Simulation summary

At the PBEsol level, elemental iron (Fe) (space group Im-3m, cubic) (under (110)[1-11] shear, all other stress components relaxed) shows a length of the most stretched Fe–Fe bond at 17.5% shear strain of 3.072 Å and a length of the most stretched Fe–Fe bond at 21% shear strain of 3.135 Å.